- tetragonal GeP, neutral point defect V_P, 32-atom cell: HSE06 electronic DOS in a window of about ±0.4 eV centered on the Fermi energy 0.220 states/eV per atom
- Nb-Ru compound Nb2Ru3 (I4/mmm, tetragonal): LDA electronic DOS in a window of about ±0.4 eV centered on the Fermi energy 0.776 states/eV per atom
- Nb-Ni-Al compound NbNiAl2 (P4/mmm, tetragonal), point defect Cd_Al, 1 in 16: LDA electronic DOS in a window of about ±0.4 eV centered on the Fermi energy 0.416 states/eV per atom
- Co-Cu compound Co2Cu5 (R-3m, rhombohedral), point defect Ga_Co, 12.5% Ga: r2SCAN electronic DOS in a window of about ±0.4 eV centered on the Fermi energy 0.496 states/eV per atom, electron spin polarization in an energy window around EF -43.51 %, net spin magnetic moment per cell 12.08 μ_B, largest local spin magnetic moment μ_spin 1.912 μ_B
- ScHf4N4 (I4/m): optPBE-vdW electronic DOS in a window of about ±0.4 eV centered on the Fermi energy 0.352 states/eV per atom
- strontium platinum gallium germanide SrPt2GaGe (P4/nmm, tetragonal), neutral point defect V_Pt (4-fold site), 30-atom cell: HSE06 electronic DOS in a window of about ±0.4 eV centered on the Fermi energy 0.444 states/eV per atom
- calcium aluminum silicide Ca4Al3Si (Pmm2, orthorhombic): LDA electronic DOS in a window of about ±0.4 eV centered on the Fermi energy 0.627 states/eV per atom
- NbCo2Ga (Fm-3m): SCAN electronic DOS in a window of about ±0.4 eV centered on the Fermi energy 0.294 states/eV per atom, electron spin polarization in an energy window around EF 52.30 %, largest local spin magnetic moment μ_spin 1.193 μ_B